Calculated properties

r2SCAN+rVV10 run on α-cristobalite SiO2(101) with a single-silanol surface concentration of 4.9 × 10¹⁴ cm⁻², reaction O-Hf(OiPr)3* → O-HfH(OiPr)2* + Me2C=O (β-hydride elimination; following O-H* + Hf(OiPr)4 → O-Hf(OiPr)3* + iPrOH; the grafted Hf is bonded to one O and one OH of the surface), 1.63 nm² cell (remark: so low a frequency is only rough) finished: imaginary wavenumber of the transition state (lower limit) = 64 cm⁻¹
DFT (LDA) run on RP-structured Ca5Ti4O13, stress-free, space group Cmc21, the ideal Ruddlesden-Popper cell's axes a ≤ b, single domain at 0 K and fixed strain (remark: the same calculation in r2SCAN+rVV10 missed its lab check; the cell is polar, so this may be a frozen ferroelectric's response) finished: ΔD/(ε_0 ΔE) along b between E = ±1 MV/cm = 107, change in b-axis polarization from 0 to 1 MV/cm, for the stiffer sign of the field = 9.07 μC/cm2, stored energy density at 1 MV/cm along the b axis for the stiffer field polarity = 4.03 J/cm³, electric-field-induced polarisation under 1 MV/cm in the more polarisable sense of the b axis = 9.73 μC/cm2, dielectric energy density at 1 MV/cm applied in the more easily polarised sense of the b axis = 4.56 J/cm³
HSE06 on r2SCAN geometries run on amorphous mixed oxide of indium, gallium and zinc in the atomic proportions 1:3:6, O atom (bonded to 4 Zn; 3.53 Å from the defect) at interstitial H (charge -1; as a hydroxyl; nearest metals Zn at 2.5 Å, Zn at 2.6 Å, In at 2.7 Å, In at 2.8 Å and In at 3.1 Å) (remark: such values missed their lab check; a learned potential made the glass; metals trap two of the electrons, and in HSE06 such forms are almost never as stable as charge +1) finished: ¹⁷O NMR quadrupolar coupling parameter C_Q = -3.29 MHz
HSE06 on r2SCAN+rVV10 geometries run on antipolar Pbca phase of Hf0.5Zr0.5O2 with Y and P substituted on 3.12% and 3.12% of the cation sites, respectively, stress-free, one quasi-random Hf15Zr15YPO64 cell (remark: not checked against measurements) finished: calculated E_g (counting any defect levels) = 5.40 eV
r2SCAN+rVV10 run on hydroxylated wurtzite ZnO(0001), OH_br density = 5.6 nm⁻² (br = bridging), reaction OH* + H2S → SH* + H2O (surface group's replacement), 1.08 nm² cell (remark: not checked against measurements; a barrierless path may exist; a higher saddle may lie on the way; other bonds change too; the polar slab has an unscreened field; the product isn't quite the equation's; the saddle covers only a later part of the step) finished: overall energy barrier including desorption (largest rise from any state to a later one) = 0.99 eV
r2SCAN ΔSCF on r2SCAN+rVV10 geometries run on amorphous HfO2 with 6.7 OH groups/nm², Si atom (bonded to 2 H, and to 2 O and 2 Hf of the surface) of intact adsorbed SiH2, coverage 0.84 per nm² (remark: its lab check passed, but had no case like this; one small patch, and a learned potential made the glass; at best metastable, as a reacted form is lower; a bond of the surface opens) finished: Si 2p3/2 binding energy (referenced to the vacuum level of the adsorbate-free surface, calibrated to one measured line) = 105.09 eV
optB88-vdW//rev-vdW-DF2 run on Cl loss from adsorbed AlCl3 to give AlCl2* and Cl* on Al/Rh-terminated RhAl(110) with 15.8 atoms/nm² of predeposited Al, 1.01 nm² cell (remark: the same calculation in rev-vdW-DF2 missed its lab check on clean surfaces' barriers; the surface itself rearranges) finished: energy barrier for the surface reaction from the adsorbed initial state = 0.17 eV, transition-state level on the energy profile, with the gas-phase reactant as zero = -1.94 eV
r2SCAN ΔSCF on r2SCAN+rVV10 geometries run on bare monoclinic ZrO2(-111), C atom (in C4H12HfN2; bonded to 3 H and N; one of 4 alike) of the adsorbed product of the step Hf(NMe2)3* → Hf(NMe2)2* + NMe2* (earlier: Hf(NMe2)4 dissociates at its bond to NMe2), coverage 0.75 per nm² (remark: its lab check passed, but had no case like this; the product may have lower forms) finished: C 1s binding energy (referenced to the vacuum level of the adsorbate-free surface, calibrated to one measured line) = 290.87 eV
PBE0-D3(BJ)//ωB97X-D3(BJ) run on loss of CO from Cr(CO)4(NH3) to give Cr(CO)3(NH3) in the gas phase (remark: not checked against measurements) finished: energy required to break the bond at T = 0 K = 1.63 eV
r2SCAN+rVV10 run on polar orthorhombic (Pca21) Hf0.5Zr0.5O2, (011) film at 0% biaxial strain, one quasi-random Hf16Zr16O64 cell, uniform polarization reversal with oxygen crossing the cation planes, through Pbcm (remark: not checked against measurements) finished: energy barrier to polarisation reversal, ΔE_b = 151.0 meV per formula unit, half the switched polarization along c = 67.3 μC/cm2, spontaneous polarization P_s perpendicular to the film plane = 47.5 μC/cm2
DFT (r2SCAN) run on Ga_Al point defect close to the interface of amorphous Al2O3 on amorphous InGaZnO4, 2.0 Å into the amorphous Al2O3 from interface 2, at a site bonded to 4 O (remark: one site in one model; shallow levels aren't counted) finished: charge state stable throughout the band gap of amorphous InGaZnO4 = 0.00 e
r2SCAN with HSE06 band edges run on cubic Sc2O3 [Ia-3], interstitial Pd (remark: a lower state may be missing; less sure for a partly filled d or f shell; an unsure finite-size correction; the host's gap may be too narrow) finished: ε(4+/3+) − E_v = 1.04 eV, E_c − ε(4+/3+) = 4.66 eV, ε(3+/2+) − E_v = 1.35 eV, E_c − ε(3+/2+) = 4.35 eV